Simulation summary

At the r2SCAN level, an O vacancy with 2 Al in place of 2 Hf beside it near the interface of amorphous HfO2 on amorphous In2O3 (0.0 Å into the amorphous HfO2 from interface 1) (remark: one site in one model; a metastable level in HSE06; the same calculation in HSE06 missed its lab check) shows a transition level above valence band of amorphous In2O3 (+2/+1) of 1.01 eV.